{"formula": "MoTa", "sg": "Cmmm, No. 65", "case": "+1.5% biaxial strain in the (100) plane", "xc": "DFT-PBE", "volume [Å³/atom]": 17}
{"formula": "PbPtCl6", "sg": "R-3m", "xc": "DFT-PBE", "volume [Å³/atom]": 35}